Calculated properties

| crystal | symmetry | theory | result |
|---|---|---|---|
| trilithium heptaphosphide (Li$_{3}$P$_{7}$) | P2$_{1}$2$_{1}$2$_{1}$ | r2SCAN | distance to the next valence band 0.05 eV |
| CaGa$_{6}$Rh | P4/mmm | r2SCAN | interband ε2 (3 eV) 14; interband ε2 (5 eV) 7.6 |
| Li2CePrO2Te2 | P4mm | r2SCAN | electron density of states mass 9.1 m_e; effective density of conduction states at 300 K 6.8e+20 per cm³; distance to the next conduction band of its spin 0.00 eV; hole density of states mass 18 m_e; effective density of valence states at 300 K 1.9e+21 per cm³; distance to the next valence band of its spin 0.01 eV |
| IrNi$_{6}$Zn$_{2}$ | C2/m | r2SCAN | nearest neighbours (Ni–Zn) 2.42 Å; nearest neighbours (Ni–Ni) 2.49 Å; nearest neighbours (Ni–Ir) 2.51 Å |